Compound	Symmetry	System	Method	Result
Hf2InB2	P-6m2	-	r2SCAN	mass density 11.12 g/cm³; energy relative to the most stable decomposition products -36 meV per atom; atomization energy per atom 6.28 eV/atom; density of states at the Fermi level 0.23 per eV per atom
Ra3Al2N4	Pnna	-	PBEsol	calculated direct gap Eg^dir 1.18 eV
MgAl2GeSb4	I-4	-	an independent-particle absorption spectrum (r2SCAN+rVV10, shifted to HSE06's gap)	theoretical maximum solar cell efficiency for a film 100 nm thick 12.2 %; double refraction for 589 nm light 0.106; optical constant n at 589 nm 3.52; calculated absorption onset offset E_onset − Eg 0.24 eV
AlIBr2	Cm	-	HSE06	calculated band gap Eg 3.6 eV
Dy3CuGeSe7	P63	-	r2SCAN, for one domain at 0 K	absolute value of the piezoelectric charge constant d33 along the c axis 61.0 pC/N
Sr2RuH5	I4mm	-	r2SCAN	largest site-resolved magnetic moment 0.14 μ_B; net magnetization 0.10 T; absolute spin polarisation at the Fermi level 36 %
BaMgMo2O8	P-3m1	-	r2SCAN, of the electrons alone, at long wavelengths	RI 1.719; linear birefringence 0.081
CuGaGeS4	I-4	temperature: 300	Boltzmann equation in r2SCAN	directionally averaged lattice contribution to the thermal conductivity at 300 K (DFT, r2SCAN) 12.3 W/m-K
K2Hf(AsO4)2	P-3	-	r2SCAN	phonon thermal conductivity κph in the direction where it is highest, from the Boltzmann equation with r2SCAN at 300 K 2.11 W/m-K; thermal-conductivity-weighted median phonon mean free path at 300 K from r2SCAN BTE calculations 31.8 nm; isotropic average of the lattice thermal conductivity tensor at 300 K without isotopic disorder (phonon Boltzmann equation, r2SCAN meta-GGA) 1.87 W/m-K; four-phonon (4ph) share of scattering among the phonons responsible for heat transport at 300 K from the Peierls–Boltzmann equation in r2SCAN 18 %
MgGaGeN3	P21	-	HSE06	energy relative to the most stable decomposition products 10 meV per atom
Ba2MgMoN4	I-4	-	r2SCAN	net magnetic moment μ 0.0 μB/atom
Sc2NiZn	Fm-3m	-	r2SCAN	mass density 5.24 g/cm³; energy relative to the most stable decomposition products 28 meV per atom; atomization energy per atom 3.96 eV/atom; density of states at the Fermi level 0.59 per eV per atom
CsCl-type lithium auride	-	-	r2SCAN	solar absorptivity of a planar surface 20 %; plasmonic quality factor −ε1/ε2 at 633 nm 1.58; reflectivity at 633 nm 82 %; T_vis (daylight, 10 nm thick film) 27 %; absolute reflectance anisotropy between polarizations at 633 nm 0 points; ωp,mid/ωp,max (principal values) 1
PtZnAl	F-43m	-	r2SCAN, for the best-conducting or the mean polarisation	Epl of the lowest plasmon mode (best-conducting or average polarization) 7.32 eV
antifluorite Rh2As	-	-	r2SCAN	average 700–1350 nm optical absorption per particle volume for a small spherical nanoparticle in water 7.9 μm² per μm³; average 400–700 nm optical absorption per particle volume for a small spherical nanoparticle in water 17.7 μm² per μm³
LiTc2B2	P4/mbm	-	a learned potential, which relaxed it where DFT didn't	MLIP-relaxed volume 9.67 Å³/atom; ΔEf (MLIP-only relaxation) -0.349 eV/atom; E_hull (ML potential only, no DFT relaxation) -40 meV per atom
RbMn2PSe	I4mm	-	r2SCAN+rVV10	electron effective mass for density of states calculations 2.25 m_0; minimum directional electron effective mass 1.46 m_0; electron effective mass in the heaviest direction 1.47 m_0; energy of the next band above the CBM at the same k-point, relative to the CBM 0.30 eV; DOS effective mass md* for holes 2.11 m_0; minimum eigenvalue of the hole effective-mass tensor 0.33 m_0
LiCuMoO4	I-4	-	r2SCAN+D4	volume per atom 13 Å³/atom
ordered TaTe0.5Se0.5	R3m	-	optB86b-vdW	formation enthalpy -0.4 eV/atom
Pb2GaNbO6	R3	-	r2SCAN	volume per atom 13 Å³/atom
Mg2InO2(BO3) ludwigite	-	-	r2SCAN	net magnetic moment μ 0.0 μB/atom
Sr2La2P3H	P4/mmm	-	HSE06	formation enthalpy -1.3 eV/atom
KScCl3	P63/mmc	-	r2SCAN+rVV10	energy width ΔE of the transparent range above the lowest plasmon resonance 3.98 eV; width of the photon-energy range with indefinite permittivity 1.43 eV; C* (CIE L*C*h) 24; color coordinate L* 36; colour coordinate a* 20; yellowness (b*) 13
ZrGa2	Cmmm	-	r2SCAN	formation enthalpy -0.6 eV/atom